Calculated properties

Formula & Symmetry & Theory & Remark & Mixing energy relative to PbNbO₃ and PbZrO₃ in the Pm-3m structure [meV atom⁻¹] \\
\hline
Pb₂ZrNbO₆ & Fm-3m, #225 & MACE-MPA-0 (machine-learned potential) & doubtful: the cell and its end members may not have kept one structure & -5.220 \\